Calculated properties

LaGa2 in P6/mmm was studied in SG4, where its electronic density of states near the Fermi level (within about 0.2 eV) equals 0.552 states/eV per atom and its Fermi velocity averaged over the Fermi surface equals 4.595 10⁵ m/s.